Si(110) surface with all other sites capped by H, band of the antisymmetric deformation of SiH3 bonded to Si (2 modes per cell) at the reacting site after the step Si2H6(g) → Si2H5* + H* (at two bonded surface atoms (bare Si and bare Si)), 1.3 nm² surface cell by DFT (PBEsol) (remark: the product may have lower forms) → intensity-weighted ⟨ν̃_harm⟩ 887 cm-1
tetragonal P42/nmc Hf<sub>0.5</sub>Zr<sub>0.5</sub>O<sub>2</sub>, ε<sub>xx</sub> = ε<sub>yy</sub> = +1% referred to the polar phase's (011) plane, this phase's own lowest-energy orientation, one SQS realization, Hf<sub>16</sub>Zr<sub>16</sub>O<sub>64</sub> by r2SCAN+rVV10 (remark: not checked against measurements) → direction-averaged optical permittivity 4.89